{"compound": "cubic gallium(III) phosphide", "method": "HSEsol", "calculated min. direct gap [eV]": 2.792, "observed": "smallest direct gap = 2.9 eV (0 K)"}